First-principles data

Cu$_3$Au(111)/matlockite-structured LaOBr(001) interface; r2SCAN+rVV10 (remark: this method failed a lab check: a work of adhesion's change between two substrates); work of separation: 0.40 J/m²; work of adhesion (at most twice the metal's surface energy): 0.40 J/m²; contact angle: 139 degrees
rutile-type IrO$_2$(100) on orthorhombic WTe$_2$(001); r2SCAN+rVV10; work of separation: 0.60 J/m²; shortest distance across: 2.51 Å; contact potential: 1.60 eV
C2/c Ta2O5(110) on Fm-3m LiBr(100); r2SCAN+rVV10; work of separation: 0.70 J/m²; shortest distance across: 1.96 Å; interface dipole: -0.52 eV
tetragonal MoO$_2$(100) on rhombohedral InGaZnO$_4$(11$\bar{2}$0); r2SCAN+rVV10 (remark: this method failed a lab check: work of separation); work of separation: 0.99 J/m²
P-3m1 BaMg2P2(0001) on R-3c Ga2O3(0001); r2SCAN+rVV10; work of separation: 1.94 J/m²; shortest distance across: 1.99 Å; interface dipole: -0.40 eV
I4/mmm La2O2Te(103) on Fm-3m Rb2O(111); r2SCAN+rVV10; work of separation: 0.49 J/m²; shortest distance across: 2.10 Å; interface dipole: 1.70 eV
R-3m B6O(0001) on P63/mmc MoS2(0001); r2SCAN+rVV10; work of separation: 0.67 J/m²; shortest distance across: 2.07 Å; interface dipole: -0.33 eV
tetragonal AgInSe$_2$(110) on cubic BAs(110); r2SCAN+rVV10; work of separation: 0.87 J/m²; shortest distance across: 2.06 Å; interface dipole: -0.09 eV